Computed values

## AgC4NH3I [P-1]
r2SCAN+rVV10 results
valence-band density-of-states effective mass: 2.8 m0
effective density of states in the valence band at room temperature: 1.2e+20 cm⁻³
energy separation between the two highest valence bands: 0.19 eV

## K3Sn5Cl3F10 [#63]
r2SCAN+rVV10 results
valence-band density-of-states effective mass: 5.6 m0
effective density of states in the valence band at room temperature: 3.4e+20 cm⁻³
energy separation between the two highest valence bands: 0.00 eV

## C4H6O6Zn [#14]
r2SCAN+rVV10 results
valence-band density-of-states effective mass: 13 m0
effective density of states in the valence band at room temperature: 1.2e+21 cm⁻³
energy separation between the two highest valence bands: 0.00 eV

## ErBiCl6 [C2]
r2SCAN+rVV10 results
valence-band density-of-states effective mass: 6.7 m0
effective density of states in the valence band at room temperature: 4.3e+20 cm⁻³
energy separation between the two highest valence bands: 0.41 eV

## Gd3BiO4I4 [#38]
r2SCAN+rVV10 results
valence-band density-of-states effective mass: 2.9 m0
effective density of states in the valence band at room temperature: 1.3e+20 cm⁻³
energy separation to the next valence band of the same spin: 0.02 eV

## CaN2I2 [C2/m]
r2SCAN+rVV10 results
valence-band density-of-states effective mass: 3.2 m0
effective density of states in the valence band at room temperature: 1.4e+20 cm⁻³
energy separation between the two highest valence bands: 0.00 eV

## CaAu2SnSe4 [#23]
r2SCAN+rVV10 results
valence-band density-of-states effective mass: 1.0 m0
effective density of states in the valence band at room temperature: 2.6e+19 cm⁻³
energy separation between the two highest valence bands: 0.58 eV

## MoO2ICl [#9]
r2SCAN+rVV10 results
valence-band density-of-states effective mass: 6.8 m0
effective density of states in the valence band at room temperature: 4.4e+20 cm⁻³
energy separation between the two highest valence bands: 0.01 eV

## NaH4I [#71]
r2SCAN+rVV10 results
valence-band density-of-states effective mass: 5.4 m0
effective density of states in the valence band at room temperature: 3.1e+20 cm⁻³
energy separation between the two highest valence bands: 0.31 eV